Computed values

compound & symmetry & method & Debye characteristic temperature from elastic data [K] \\
\hline
orthorhombic Sn2 Sr3 Zn2 & Immm, orthorhombic & DFT-PBEsol & 233.3 \\